compound  space group  case  functional  remark  result
interstitially incorporated Ir in amorphous AlN  -  charge state +3, EF at midgap, averaged over the lowest-energy site of each cell  DD-PBE0 on r2SCAN geometries  not checked against measurements; a learned potential made the glass; charge or spin leaves the guest in some cells  solution energy (against a free Ir atom) -1.70 eV
hydroxylated (111) surface of bixbyite-type In₂O₃, bearing 3.4 bridging OH groups per square nanometre  -  reaction O-H* + SiH3(NiPr2) → O-SiH3* + HNiPr2 (first ligand exchange), A = 1.78 nm² per surface cell  ωB97M-V//r2SCAN+rVV10  r2SCAN+rVV10 missed its lab check on barriers; a barrierless path may exist; a lower path may exist; the path ends above the lowest product, and the step's own rise may be far lower; the saddle may be that of another motion  overall barrier (largest rise from any state to a later one, desorption included) 1.31 eV
a Si dangling bond (backed by three N) with added Br near the interface of Si3N4 on the polar faces of GaN  -  1.0 Å into the amorphous Si3N4 from interface 2, the N face, (000-1), of GaN against Si3N4  HISS  one site in one model; the site was built around H, so may be tight; a lower structure may be missing; the passivant doesn't stay bonded at the defect; the defect moves or rebonds away from this site; a nearby site is lower; a lower state of another sort isn't counted; its rebonding leaves an atom further out short of a bond; not checked against measurements  binding energy (positive if bound) relative to a free Br atom (Fermi level at the VBM of GaN) 2.82 eV
amorphous In-Zn oxide (In:Zn = 1:2)  -  Zn atom (bonded to 4 O; 2.50 Å from the defect) at interstitial H (charge +1; as a hydroxyl; nearest metals Zn at 2.3 Å, Zn at 2.5 Å, In at 2.7 Å, In at 2.7 Å and In at 2.7 Å)  LAK on r2SCAN geometries  such values missed their lab check; a learned potential made the glass  quadrupole coupling C_Q of ⁶⁷Zn -11.0 MHz
perovskite CaTiO₃ with 1 Sc and 1 Ta both substituting for Ti per 8 formula units  -  minimum-energy configuration among those sampled, fully optimized, P1 symmetry, a ≤ b ≤ c in pseudocubic notation  LDA  the same calculation in r2SCAN+rVV10 missed its lab check; functionals disagree on how polar it is; the cell is polar, so this may be a frozen ferroelectric's response  soft-mode share of the ionic permittivity along c 0.13
one Ta atom on suspended single-layer 1H-NbS₂ with two vertically aligned S vacancies, one per face  -  -  RPBE on rev-vdW-DF2 geometries  the same calculation in r2SCAN+rVV10 missed its lab check; includes a lasting relaxation of the sheet; at its deepest site the atom has taken the place of one Nb, which it pushed off  binding energy (at its deepest site, against the free atom, positive if bound) 6.96 eV; energy relative to an adatom on the pristine sheet (at its deepest site) 0.01 eV
wurtzite AlN  P6₃mc  molybdenum incorporated on the aluminum sublattice, charge +2, spin 1/2, about Cs symmetry, nucleus: Al with 4 N at 1.86 to 1.96 Å, 3.08 Å from the atom with the most spin, mean of 2 alike  DD-PBE0 on HSE06 geometries  the isotropic part lacks core polarization  isotropic ²⁷Al hyperfine coupling a 23.2 MHz; axial ²⁷Al hyperfine coupling b (A∥ = a + 2b) 1.78 MHz
dried amorphous SiO₂ surface with strained, exposed Si and a free OH density of 1.4 nm⁻²  -  surface O atom (bonded to 2 Si, and to Zr of the adsorbate; 0.7 Å below the adsorbate-free surface's top heavy atom) beside intact adsorbed Zr(NMe2)4, θ = 0.69 nm⁻²  HSE06 ΔSCF on r2SCAN+rVV10 geometries  its lab check passed, but had no case like this; one small patch, and a learned potential made the glass; the surface is metastable, as it has a lower form  core-level O 1s binding energy (from the vacuum level of the adsorbate-free surface, calibrated to one measured line) 536.99 eV; core-level O 1s binding-energy shift (relative to the substrate's own line) -1.17 eV
bare monoclinic ZrO2(-111)  -  surface O atom (bonded to Zr, and to C of the adsorbate; 0.5 Å above the adsorbate-free surface's top heavy atom) beside reacted CF2 (split into CF (on O and Zr) and F (on Zr)), coverage 0.75 per nm²  PBEsol ΔSCF on r2SCAN+rVV10 geometries  its lab check passed, but had no case like this; other products may be lower  core-level O 1s binding energy (from the vacuum level of the adsorbate-free surface, calibrated to one measured line) 537.80 eV; core-level O 1s binding-energy shift (relative to the substrate's own line) 2.46 eV
diffusion of the interstitial H along the coincidence interface of Si-terminated CoSi2(111) with N-terminated WC-type TaN(0001)  -  7:12 lattice match, 10.9° rotation, strains of -2.2% and -2.2% in TaN  r2SCAN  this method missed its lab check; an idealized interface; a lower structure may exist; the clean interface may be only metastable  migration barrier (along [-101]) 1.20 eV; migration barrier (along [1-21]) 1.20 eV; migration barrier in the easiest direction minus the bulk's 0.99 eV; migration barrier in the easiest direction minus the bulk's, plus the segregation energy 0.08 eV
Co substituting for Ru at the Σ9 (221)[1-10] symmetric tilt grain boundary in CsCl-type RuAl  -  1.25 solute atoms per nm²  PBEsol + Landauer transport  the same calculation in r2SCAN missed its lab check on pure metals' clean boundaries; what a magnetic solute adds depends strongly on the functional; may not be converged  specific resistance added to the clean boundary's 0.111 fΩ m²; specific resistance 0.930 fΩ m²; mean electron reflection probability 56.2 %; Landauer conductance per area 0.6043 ×10¹⁵ S/m²
amorphous mixed oxide of indium, gallium and zinc in the atomic proportions 10:1:1  -  O atom (neighbours In at 2.11 Å (which has 5 O), In at 2.15 Å (6 O), In at 2.23 Å (4 O), In at 2.38 Å (6 O); 1.89 Å from the defect) at an O vacancy (charge 0; the missing O was bonded to 3 In; nearest metals In at 2.1 Å, In at 2.2 Å, In at 2.8 Å, In at 3.6 Å and In at 3.6 Å)  LAK on r2SCAN geometries  such values missed their lab check; a learned potential made the glass; it may ionize in a larger cell; includes a lasting rearrangement of the glass  quadrupole coupling C_Q of ¹⁷O 2.27 MHz; field-gradient asymmetry η 0.78
monoclinic HfO₂  -  fluorine–lutetium complex (F(O)–Lu(Hf)), charge +1, spin 1/2, on the O site with 3 Hf at a mean 2.08 Å, about C1 symmetry, nucleus: Hf with 7 O at 2.04 to 2.24 Å, 2.15 Å from the atom with the most spin  HSE06  -  net spin on the atom (in its Voronoi cell) -0.012 electrons; net p spin on the atom (in its PAW sphere) -0.001 electrons; net d spin on the atom (in its PAW sphere) -0.012 electrons
zinc-blende GaAs  -  gallium–gallium complex (Ga(As)–Ga(As)), charge -1, spin 1/2, about C1 symmetry, nucleus: As with 4 Ga at 2.44 to 2.47 Å, 3.93 Å from the atom with the most spin  r2SCAN on HSE06 geometries  sensitive to the k-mesh; the isotropic part lacks core polarization; in a test radical the isotropic part was over 25% off the all-electron value  isotropic ⁷⁵As hyperfine coupling a 67.4 MHz; axial ⁷⁵As hyperfine coupling b (A∥ = a + 2b) 26.8 MHz
BCl₂OH + H₂O → BCl(OH)₂ + HCl (gas-phase protonolysis)  -  -  r2SCAN-D4//ωB97X-D3(BJ)  the same calculation in ωB97M-V missed its lab check on activation energies  activation enthalpy at 298 K (from separated reactants, singlet path) 28.6 kJ/mol
In_1 on Ir(100)  -  -  r2SCAN+rVV10  this method missed its lab check on metal adatoms  adsorption energy from the free atom (negative if bound) -4.598 eV